At the ωB97M-V//ωB97X-D3(BJ) level, dissociative electron attachment to gas-phase SrCl2 yielding Cl⁻ and SrCl (remark: not checked against measurements) shows a thermodynamic threshold energy at 0 K of 1.37 eV.